Calculated properties

Within r²SCAN, the 197Au Mössbauer spectrum of intermetallic Mg2PtAu4 in I4/mmm, no. 139 is found to have an Au Mössbauer ΔE_Q of -3.22 mm/s, a main component V_zz of the EFG tensor at Au of -27.5 ×10²¹ V/m² and a η_Q(Au) of 0.80.

intermetallic VFeRh2 in P4/mmm, no. 123 was studied in r2SCAN + spin-orbit coupling, where its m_orb(Fe) for M ∥ c equals 0.053 μB, its m_orb(Rh) for M ∥ c equals 0.027 μB, its μ_orb of Fe (spins ∥ a) equals 0.055 μB and its μ_orb of Rh (spins ∥ a) equals 0.034 μB.

Within HSE06, sodium manganese sulfide (NaMn5S8) in P1, no. 1 is found to have a calculated smallest direct gap of 1.00 eV.

Within r2SCAN+rVV10, C12H12CoN2O6V2 in P-1, no. 2 is found to have an AFM–PM transition temperature T_N of 1.0 K.

cesium sodium bismuth fluoride (CsNaBiF6) in P-31c, no. 163 was studied in r²SCAN, where its formation energy from the elements equals -2.60 eV per atom.

Within HSE06 + spin-orbit coupling, holes in C16H24AgKN4O12 in I4/m, no. 87 (remark: The holes are so heavy that they may hop rather than move in bands, which the calculation assumes) is found to have a 600 K Seebeck coefficient when doped to 1e+18 carriers per cubic centimeter of 742 μV K⁻¹, a 600 K Seebeck coefficient when doped to 1e+19 carriers per cubic centimeter of 544 μV K⁻¹, a 600 K Seebeck coefficient when doped to 1e+20 carriers per cubic centimeter of 345 μV K⁻¹ and a 600 K Seebeck coefficient when doped to 1e+21 carriers per cubic centimeter of 151 μV K⁻¹.

Within r2SCAN + spin-orbit coupling, FeCoIr in I4mm is found to have a m_orb(Fe) for M ∥ c of 0.072 μB, a m_orb(Co) for M ∥ c of 0.043 μB, a m_orb(Ir) for M ∥ c of 0.124 μB, a μ_orb of Fe (spins ∥ a) of 0.080 μB, a μ_orb of Co (spins ∥ a) of 0.060 μB and a μ_orb of Ir (spins ∥ a) of 0.137 μB.

CoRh2Pt8 in C2/m was studied in r2SCAN + spin-orbit coupling, where its local orbital moment on Co with [0.26 0 1] as the spin quantisation axis equals 0.054 μB, its local orbital moment on Rh with [0.26 0 1] as the spin quantisation axis equals 0.024 μB, its m_orb(Co) for M ∥ b equals 0.051 μB and its m_orb(Rh) for M ∥ b equals 0.030 μB.

intermetallic TiNb6V in Cmmm, no. 65 was studied in r²SCAN, where its Curie–Weiss θ equals 229 K.

Within r2SCAN+rVV10 with HSE06 band edges, the hexagonal Sm(0001)/rhombohedral GeTe(11-20) contact (remark: this method failed a lab check: a barrier's change between two metals on one substrate; 4f levels left out) is found to have a hole injection barrier of 0.28 eV.

Within r²SCAN, ScZrPtZn in Pmmm is found to have a main component V_zz of the EFG tensor at Pt of 13.7 ×10²¹ V/m² and a η_Q(Pt) of 0.35.

Within r2SCAN with HSE06 band edges, a titanium-on-samarium antisite in Sm2Ti2O5S2 in I4/mmm, no. 139 (at the chemical potential limit most favorable to the defect) (remark: further charges may be stable) is found to have a formation energy E_f of the defect with charge +1 for a Fermi level at the top of the valence band of -0.28 eV.